Calculated properties

2H-WSe2 (P63/mmc), O_Se-v_Se complex, 2H polytype, at the measured lattice, charge 0, atom: W with 1 O at 2.05 Å and 4 Se at 2.53 to 2.54 Å, 2.1 Å from the defect / HSE06 ΔSCF on r2SCAN geometries (remark: such values missed their lab check, which had only other elements) / W 4f core-electron binding energy shift (ΔCEBE) relative to the pristine lattice 0.26 eV
2H-WS2, C_S-C_S complex, 2H polytype, at the measured lattice, charge 0, atom: W with 2 C at 2.03 Å and 4 S at 2.40 Å, 2.0 Å from the defect / r2SCAN ΔSCF (remark: such values missed their lab check, which had only other elements) / W 4f core-electron binding energy shift (ΔCEBE) relative to the pristine lattice -0.45 eV / initial-state term of ΔEB(W 4f) (defective minus perfect crystal) -0.45 eV / final-state contribution to the W 4f core-level shift relative to the perfect crystal 0.00 eV
InGaZnO4 (P2/m), W_In-O_i complex, Ga and Zn ordered in rows, charge +1, on the In site with 6 O at 2.17 to 2.23 Å, atom: W with 7 O at 1.82 to 2.18 Å, part of the defect / PBEsol ΔSCF on r2SCAN geometries (remark: such values missed their lab check, which had only other elements; less sure, as charge may have moved towards the hole) / W 4f core-level binding energy shift relative to substitutional W on the Ga site in charge state +3 -1.17 eV